First-principles data

Crystal & Symmetry & Theory & Absorption cross section per unit volume of a small sphere in water from 400 to 700 nm [μm²/μm³] & Absorption cross section per unit volume of a small sphere in water from 700 to 1350 nm [μm²/μm³] \\
\hline
AgAu6Zn2 & C2/m & r2SCAN & 29 & 1.3 \\
rhombohedral Mg-Pd-Sn compound Mg$_{4}$Pd$_{5}$Sn$_{4}$ & R3m & r2SCAN & 37 & 2.1 \\
orthorhombic Ti-Ru-Pt compound Ti$_{2}$RuPt & Cmcm & r2SCAN & 9.0 & 3.4 \\
tetragonal La-Ir-Pt-Ga compound La$_{2}$Ir$_{3}$PtGa$_{4}$ & P$\bar{4}$m2 & r2SCAN & 15 & 5.6 \\
tetragonal Sr-Mg-Ag compound Sr$_{2}$MgAg$_{2}$ & P4/mbm & r2SCAN & 41 & 4.7 \\
hexagonal Hf-Rh-Ir-Al compound Hf$_{3}$RhIr$_{2}$Al$_{3}$ & P$\bar{6}$2m & r2SCAN & 12 & 6.3 \\
hexagonal Sc$_{2}$CAs & P6$_{3}$/mmc & r2SCAN & 23 & 6.6 \\
tetragonal barium magnesium silver germanide (BaMgAgGe$_{2}$) & I$\bar{4}$m2 & r2SCAN & 15 & 8.6 \\